Compound; Space group; Theory; Coherence length without defects in r2SCAN, with any correction for spin-orbit coupling [nm]; Product of λ and the phonons' mean square energy in r2SCAN, with any correction for spin-orbit coupling [meV²]; Logarithmic mean energy of the phonons that couple in r2SCAN, with any correction for spin-orbit coupling [meV]
Sc₆Pt₅Ag; #71; Eliashberg theory (on r2SCAN's linear response, with PBEsol's spin-orbit correction); 160; 94; 6.1